Simulation summary

crystal & system & theory & remark & result \\
\hline
bare Ru(0001) & surface Ru atom (bonded to 9 Ru, and to Cl of the adsorbate; level with the adsorbate-free surface's top heavy atom; one of 4 alike) beside intact adsorbed NbCl5, coverage 0.99 per nm² & r2SCAN on r2SCAN+rVV10 geometries & - & atoms-in-molecules (AIM) charge on Ru in the ground state 0.06 e; Bader charge of Ru with the core hole (hole charge included) -0.21 e; peak-to-peak variation of the initial-state ruthenium 3d5/2 shift among like atoms 0.05 eV \\
bare RuAl (110) substrate & surface Ru atom (bonded to 6 Al and 4 Ru, and to N of the adsorbate; 0.2 Å above the adsorbate-free surface's top heavy atom) beside reacted N2O (split into N2 (on Ru) and O (on Al and Ru)), coverage 1.00 per nm² & r2SCAN on r2SCAN+rVV10 geometries & other products may be lower & atoms-in-molecules (AIM) charge on Ru in the ground state -1.51 e; Bader charge of Ru with the core hole (hole charge included) -1.40 e \\